{"formula": "Lu-substituted Al0.75Sc0.25N in the layered hexagonal phase, kept flat, with Lu at 2.08% cation-site occupancy", "case": "zero external stress, random alloy modelled by one Al35Sc12LuN48 SQS", "xc": "DFT (PBEsol)", "remark": "not checked against measurements", "lattice constant a [Å]": 3.415, "lattice constant c [Å]": 4.253}
{"formula": "hexagonal Co", "sg": "P6_3/mmc", "xc": "DFT (PBEsol)", "lattice constant a [Å]": 2.457, "lattice constant c [Å]": 3.969}
{"formula": "polar o-phase of Hf0.5Zr0.5O2 (Pca2_1) with Si substituting 6.25% of the cations and 3.12% of the O sites left vacant without charge compensation", "case": "zero external stress, random alloy modelled by one Hf15Zr15Si2O62 SQS", "xc": "r2SCAN meta-GGA", "remark": "not checked against measurements; the polar phase is strongly distorted", "lattice constant a [Å]": 5.281, "lattice constant b [Å]": 5.043, "lattice constant c [Å]": 5.054}
{"formula": "Mg-substituted ZnO in the layered hexagonal phase, kept flat, with Mg at 66.7% cation-site occupancy", "case": "epitaxially strained to the (0001) plane of the wurtzite phase at +2% biaxial strain, single Mg32Zn16O48 SQS", "xc": "r2SCAN+rVV10", "remark": "not checked against measurements", "lattice constant a [Å]": 3.322, "lattice constant c [Å]": 4.403}
{"formula": "polar orthorhombic (Pca21) Hf0.5Zr0.5O2 with Ga on 12.5% of the cation sites and compensating vacancies on 3.12% of the O sites", "case": "(001) film at -2% biaxial strain, one quasi-random Hf14Zr14Ga4O62 cell", "xc": "r2SCAN meta-GGA", "remark": "not checked against measurements", "lattice constant a [Å]": 5.166, "lattice constant b [Å]": 4.926, "lattice constant c [Å]": 5.137}
{"formula": "polar orthorhombic (Pca21) ZrO2 with Al on 6.25% of the cation sites and compensating vacancies on 1.56% of the O sites", "case": "stress-free, one quasi-random Zr30Al2O63 cell", "xc": "DFT (PBEsol)", "remark": "not checked against measurements", "lattice constant a [Å]": 5.241, "lattice constant b [Å]": 5.033, "lattice constant c [Å]": 5.058}
{"formula": "Y-substituted AlN in the layered hexagonal phase, kept flat, with Y at 8.33% cation-site occupancy", "case": "zero external stress, random alloy modelled by one Al44Y4N48 SQS", "xc": "DFT-LDA", "remark": "not checked against measurements", "lattice constant a [Å]": 3.335, "lattice constant c [Å]": 4.196}
{"formula": "polar orthorhombic (Pca21) Hf0.5Zr0.5O2 with Ga on 6.25% of the cation sites and compensating vacancies on 1.56% of the O sites", "case": "stress-free, one quasi-random Hf15Zr15Ga2O63 cell", "xc": "DFT-LDA", "remark": "not checked against measurements", "lattice constant a [Å]": 5.185, "lattice constant b [Å]": 4.986, "lattice constant c [Å]": 5.013}
{"formula": "L12 Cu3Au", "sg": "Pm-3m", "xc": "RPBE", "lattice constant a [Å]": 3.8224, "experiment": "a = 3.743 Å (L1_2, 293 K)"}
{"formula": "polar orthorhombic (Pca21) HfO2 with Mg on 3.12% of the cation sites and compensating vacancies on 1.56% of the O sites", "case": "(111) film at +3% biaxial strain, one quasi-random Hf31MgO63 cell", "xc": "DFT (PBEsol)", "remark": "not checked against measurements", "lattice constant a [Å]": 5.295, "lattice constant b [Å]": 5.082, "lattice constant c [Å]": 5.094}
{"formula": "perovskite-phase SrZrO3", "case": "P-1 phase, (110) film, biaxial strain of 0%, a ≤ b in pseudocubic notation", "xc": "DFT-LDA", "remark": "not checked against measurements", "lattice constant a [Å]": 4.047, "lattice constant b [Å]": 4.061, "lattice constant c [Å]": 4.055, "volume per formula unit [Å³]": 66.65, "mean bond angle at the anions that join octahedra [degrees]": 154.2, "largest deviation of a cell angle from 90° [degrees]": 0.3}
{"formula": "rutile (001) TiO2/GeO2 SL", "case": "period: 2 + 1 cation planes, stress: 0, space group: P21/c, axes: ideal rutile, a ≤ b", "xc": "r2SCAN+rVV10", "remark": "not checked against measurements", "lattice constant a [Å]": 4.524, "lattice constant b [Å]": 4.524, "lattice constant c [Å]": 2.935, "volume per formula unit [Å³]": 30.03}